Compound  Symmetry  Method  Remark  Formation energy [eV per atom]
tetragonal K₃CsCl₈F₄  I4/mmm, no. 139  HSE06  -  -1.4
CoCu2O3  Cmmm  BLYP  not the ground state; doubtful: it includes the strain energy of another functional's geometry  -0.4
monoclinic PtGe₄S₂Te₃  Cm, no. 8  r²SCAN  doubtful: it includes the strain energy of another functional's geometry  0.0
monoclinic Al₄CuRu  C2/m, no. 12  r2SCAN+rVV10  -  -0.4